First-principles data

| crystal | space group | functional | remark | result |
|---|---|---|---|---|
| Ba6S5Te | C2/m, no. 12 | PET-MAD-S 1.6 (machine-learned potential) | - | shear modulus (Hill average) 24.49 GPa; Young's modulus (Hill average) 61.43 GPa; Poisson's ratio (Hill average) 0.254; longitudinal speed of sound in a polycrystal 4.092 km/s; transverse speed of sound in a polycrystal 2.349 km/s; elastic Debye temperature 238.2 K |
| titanium rhodium nitride Ti2RhN | R-3m, no. 166 | rev-vdW-DF2 | doubtful: it includes the strain energy of another functional's geometry | energy of formation -1.29 eV/atom |